Sr$_{2}$Cd$_{2}$SbAsF$_{2}$ (R3m) by HSE => hole Fermi surface complexity factor (HSE06) 3.5, HSE06 hole effective mass along the lightest direction 0.20 m_e, minimum vertical separation between the two highest valence bands near the VBM (HSE06) 0.40 eV, assured N$_{v}$*K* for holes (HSE06) 3.5, assured hole density-of-states effective mass (HSE06) 0.68 m_e